AlFePt2 (Pmmn)
functional: r²SCAN
electrons per atom (filled shells, Pt 5d): 9.1
band centre from the Fermi level (filled shells, Pt 5d): -4.08 eV
electrons per atom (filled shells, Fe 3d): 6.5
band centre from the Fermi level (filled shells, Fe 3d): -3.72 eV
electrons per atom (filled shells, Al 3p): 2.5
band centre from the Fermi level (filled shells, Al 3p): -4.62 eV

Ga2Cu2Sc (P4/nmm)
functional: r²SCAN
formation energy: -0.37 eV per atom